- MgPtAu2O4 (P2/m), (11-1) surface, ending in 2 O over MgPtAu2, from the bulk band edges: r²SCAN electron affinity χ 5.08 eV